Simulation summary

| Formula | Symmetry | Theory | Average volume per atom [Å3/atom] |
|---|---|---|---|
| Cs2K3NaH4F2 | C2 | PET-MAD-S 1.6+D3(BJ) (machine-learned potential) | 22.6 |
| ScInS3 | P21/m | r2SCAN+D3(BJ) | 24.4 |